crystal  symmetry  theory  colour CIELAB (L*)  colour CIELAB (a*)  colour CIELAB (b*)  colour CIELAB (C*)
ZrNb₃V₈  P3m1, #156  DFT-r2SCAN  84  -2  3  3
Ca₃Zn₄Ge₄  Immm, #71  DFT-r2SCAN  75  -2  -5  6
YRuZn  Pnma  DFT-r2SCAN  83  0.00  0.00  1
Rh2AuBe3  P4/mmm  DFT-r2SCAN  79  -3  2  3
Ru₃Pt  P6̄m2, #187  DFT-r2SCAN  87  1  -1  2
Ti₆Ir₅Cu  Cmmm, #65  DFT-r2SCAN  76  2  1  2
NbV₅Ir₂  P4̄m2, #115  DFT-r2SCAN  85  0.00  3  3
Sr₃Pd₄Sn₄  Immm, #71  DFT-r2SCAN  78  1  10  10
Sr₃Rh₂Zn₄  C2/m, #12  DFT-r2SCAN  79  -1  -2  2
CaIn₄SnSe₈  R3m, #160  r²SCAN+rVV10  59  0.00  -6  6
La₂In₃Ge₂  C2/m, #12  DFT-r2SCAN  81  0.00  3  3
Ti₄Mn₃Cu  Pmmm, #47  DFT-r2SCAN  73  2  4  4
LaRhCuAl5  Imm2  DFT-r2SCAN  81  -2  2  3
Sr2CoN  P4/mmm  r²SCAN+rVV10  71  -5  -2  5
La8As4P3S  R-3m  r²SCAN+rVV10  62  3  1  3
BaSn₂Sb₂  R3̄m, #166  r²SCAN+rVV10  74  1  -3  3